First-principles data

Compound	System	Theory	Remark	Solution energy (taking up rutile GeO2 and giving off monoclinic ZrO2) [eV per Ge]
a free-standing (-111) film of 6 cation layers cut from monoclinic (P21/c) ZrO2	with 2 H2O taken up on each face, doped with 1 Ge for Zr per 44 Å² cell, dopants in the second cation layer	LDA on r2SCAN+rVV10 geometries	not checked against measurements	0.951